Q: What does r2SCAN give for YbAg2Si2 (I4/mmm)?
A: The phonon energy below which half of the resistivity at 77 K lies is 10 meV.

Task: estimate the PBEsol+SOC result for CaAu2Si2 (I4/mmm).
Answer: phonon energy below which half of the resistivity at 77 K lies 7.5 meV